{"compound": "wurtzite GaN alloyed with Li and Zr at 8.33% and 16.7% of the cation sites, respectively", "system": "σ = 0, single SQS configuration, Ga36Zr8Li4N48", "method": "r2SCAN+rVV10", "mean BEC of Ga perpendicular to c [e]": 2.71, "Z*_33(Ga), mean, with axis 3 along c [e]": 2.82, "mean BEC of Zr perpendicular to c [e]": 3.91, "Z*_33(Zr), mean, with axis 3 along c [e]": 4.32, "mean BEC of Li perpendicular to c [e]": 0.94, "Z*_33(Li), mean, with axis 3 along c [e]": 1.05}